| Formula | Space group | Method | Calculated direct band gap [eV] | Calculated energy gap including spin-orbit interaction [eV] |
|---|---|---|---|---|
| BaZnOTe | Cmcm | DFT-HSE06 | 2.54 | 2.29 |